Mg4Sc3Ag [P4/mmm] by SevenNet-l3i5 (machine-learned potential) → formation energy -0.1 eV/atom
monoclinic BiSe4Te [P2/m] by r2SCAN+D3(BJ) → formation energy -0.1 eV/atom
tetragonal AlAs4GaInSb [I-4] by PBEsol+D3(BJ) (remark: doubtful: it includes the strain energy of another functional's geometry) → formation energy 0.0 eV/atom
orthorhombic Rh5Ru3 [Pmm2] by r²SCAN → formation energy 0.0 eV/atom
orthorhombic AgBa6Mg5 [Cmmm] by r2SCAN+SOC (remark: doubtful: it includes the strain energy of another functional's geometry) → formation energy -0.1 eV/atom
Ge4C [C2/m] by r²SCAN → formation energy 0.4 eV/atom
tetragonal MnTiW2 [P4/nmm] by AM05 (remark: doubtful: it includes the strain energy of another functional's geometry) → formation energy -0.1 eV/atom
Ti4Mo5 [Fmmm] by SCAN+rVV10 (remark: doubtful: it includes the strain energy of another functional's geometry) → formation energy -0.1 eV/atom
Ba3In2Bi4 [C2/m] by AM05 (remark: doubtful: it includes the strain energy of another functional's geometry) → formation energy -0.7 eV/atom
triclinic S4Se3Sn6Te [P1] by GGA-PBEsol → formation energy -0.4 eV/atom
AlPS4 [C2/m], sheet, 1 layer by PET-OMat-S+D3(BJ) (machine-learned potential) → formation energy -0.6 eV/atom
orthorhombic BiLa2Mg2OSb [Cmcm] by r²SCAN → formation energy -1.4 eV/atom
monoclinic Ga2In2Se3Te [Pm] by HSE06+D3(BJ) → formation energy -0.5 eV/atom
tetragonal O4Sn2Ti [P42/mbc] by SevenNet-0 (machine-learned potential) → formation energy -2.1 eV/atom
orthorhombic In6Mg2Sr [Immm] by WC (remark: doubtful: it includes the strain energy of another functional's geometry) → formation energy -0.2 eV/atom
monoclinic AlN3Y2 [C2/m] by LDA (remark: doubtful: it includes the strain energy of another functional's geometry) → formation energy -1.9 eV/atom